{"formula": "Sr₂MgTeO₆", "sg": "C2/m", "case": "Cl_O (5-fold site), 1 in every 24 substituted", "xc": "MS1", "net spin magnetisation per cell [μB]": 0.999, "largest on-site spin moment [μB]": 0.230}
{"formula": "calcium palladium aluminum germanide (Ca₂Pd₄AlGe₃)", "sg": "P4̄m2", "case": "neutral Pdᵢ, 30-atom supercell", "xc": "r2SCAN+SOC", "electronic density of states near the Fermi level (within about 0.4 eV) [states/eV per atom]": 0.447}
{"formula": "GaAl₃N₂As₂", "sg": "P3m1", "case": "neutral V_N (next to 4 Al), relative to the pure elements, supercell of 32 atoms", "xc": "mBEEF", "remark": "doubtful: it includes the strain energy of another functional's geometry", "formation energy [eV]": 3.27}
{"formula": "Sc5In2AlN8", "sg": "C222", "case": "C substituting for N (next to 1 Al, 1 In and 4 Sc), 1 in 16", "xc": "r2SCAN+rVV10", "energy of substitution [eV]": 4.01}